Calculated properties

We ran optB88-vdW//r²SCAN+rVV10 on the reaction [C5H13O2Si]* + Mo(PhEt)2 → [C5H13O2Si]Mo(PhEt)* + PhEt (Mo(PhEt)2 = bis(ethylbenzene)molybdenum) at a full inhibitor layer of trimethoxy(propyl)silane (bound by Si(nPr)(OMe)3 + H* → SiC5H13O2* + CH4O; 2.8 per nm²) on OH-terminated amorphous SiO2 (4.1 OH nm⁻²) (1.45 nm² periodic slab model) (remark: not checked against measurements; one patch of a glass that a learned potential made; the slab has a lower form) and found that its ΔE_rxn (separated reactants → separated products) is 1.77 eV.